First-principles data

When a Si atom (bonded to 3 H and N; Si-N 1.70 Å) of intact adsorbed trisilylamine on fluorinated monoclinic HfO2(-111) with a surface F density of 18.3 × 10¹⁴ cm⁻² (coverage 0.76 per nm²) is calculated with r²SCAN+rVV10 (remark: the surface is metastable, as it has a lower form; a bond of the surface opens), the minimum bond distance r_min(Si–H) is 1.48 Å, the longest Si–H bond length is 1.52 Å and the Δz above the uppermost heavy atom of the adsorbate-free surface is 1.3 Å.